Calculated properties

| compound | symmetry | system | functional | surface energy σ [J/m^2] |
|---|---|---|---|---|
| GaAl2Bi3 (010) surface | Imm2, orthorhombic | 13.5 Å film | PBEsol | 0.50 |